Calculated properties

- CaPd6Ge4 [P-6m2]: r²SCAN volume 16.4 Å³ per atom
- V4O7F5 [P1]: r2SCAN+U volume 12.1 Å³ per atom
- HfRh2P2 [P-3m1]: r²SCAN density of states at the Fermi level with spin-orbit coupling 0.41 per eV per atom, E_coh with spin-orbit coupling 5.71 eV atom⁻¹
- Cu5Al [C2/m]: r²SCAN average partial charge on copper by Bader partitioning -0.33 e, average partial charge on aluminum by Bader partitioning 1.64 e